Computed values

When the TiRuAgAl(100) surface (I-4m2) (5.6 Å slab) is calculated with AM05 (remark: doubtful: it includes the strain energy of another functional's geometry), the surface energy is 2.08 J/m^2.
We ran HISS+SOC on the Cs4BeP2(10-10) surface (R-3m) (5.2 Å slab) (remark: doubtful: it includes the strain energy of another functional's geometry) and found that its surface energy is 0.21 J/m^2.
When the (10-10) surface of In3PAs2 (P-3m1) (13.7 Å film) is calculated with MS-B86bl (remark: doubtful: it includes the strain energy of another functional's geometry), the surface energy is 0.58 J/m^2.
We ran DFT-PBEsol on the (11-20) surface of MgPb2S2Se (P3m1) (10.1 Å film) and found that its surface energy is 0.51 J/m^2.
We ran HISS on the (010) surface of Fe2Pt2Pd5 (C2/m) (5.7 Å film) (remark: doubtful: it includes the strain energy of another functional's geometry) and found that its surface energy is 1.56 J/m^2.
We ran WC on the tetragonal CsAuBr3 perovskite(100) surface (7.6 Å slab) (remark: doubtful: it includes the strain energy of another functional's geometry) and found that its surface energy is 0.15 J/m^2.
When the RhPt3(111) surface (Pm-3m) (9.0 Å slab) is calculated with WC (remark: doubtful: it includes the strain energy of another functional's geometry), the surface energy is 1.97 J/m^2.
We ran vdW-DF on the RhCo2Al4(10-11) surface (R-3m) (10.4 Å slab) (remark: doubtful: it includes the strain energy of another functional's geometry) and found that its surface energy is 1.92 J/m^2.
We ran r²SCAN+SOC on the Ti3Ir2Ge3(10-10) surface (P-62m) (6.1 Å slab) and found that its surface energy is 2.11 J/m^2.
We ran vdW-DF-cx on the SrHN(010) surface (Pnma) (3.9 Å slab) (remark: doubtful: it includes the strain energy of another functional's geometry) and found that its surface energy is 0.71 J/m^2.
When the (10-10) surface of PdNiGe (P-62m) (21.5 Å film) is calculated with MACE-MPA-0 (machine-learned potential), the surface energy is 1.35 J/m^2.
We ran DFT-HSE06 on the lanthanum(III) selenide(0001) surface (R-3c) (6.5 Å slab) and found that its surface energy is 0.65 J/m^2.